1. Co2IrAs3S3 in P21: DFT-HSE06 calculated lowest direct bandgap 1.82 eV